Computed values

r2SCAN meta-GGA run on (2×1)-reconstructed silicon (100) surface with one fluorine atom bonded to each dimer atom, one impact of a neutral 50 eV Ar atom, incident along the normal, on a line that passes 1.31 Å from Si 2.5 Å below the top and 0.63 Å from Si 3.9 Å below the top, slab at 0 K (remark: not checked against measurements; one trajectory, not a mean) finished: lasting energy change (of the relaxed slab holding the Ar and whatever left it, at rest, over the untouched slab and the free projectile) = 5.96 eV